DFT results

HSE06 ΔSCF on r2SCAN geometries run on low-density a-InGaZnO4 (ρ = 5.24 g/cm³), Zn atom (with a share of the trapped electrons; neighbours O at 2.00, 2.07 and 2.14 Å; nearest metal Ga at 2.55 Å; 1.75 Å from the defect) at an O vacancy (charge 0; the missing O was bonded to 1 Ga and 2 Zn; nearest metals Ga at 1.6 Å, Zn at 1.7 Å, Zn at 2.1 Å, Zn at 2.9 Å and Ga at 3.0 Å) (remark: not checked against measurements; a learned potential made the glass; includes a lasting rearrangement of the glass) finished: XPS chemical shift ΔEb of the Zn 2p level relative to its mean in the defect-free film = -0.08 eV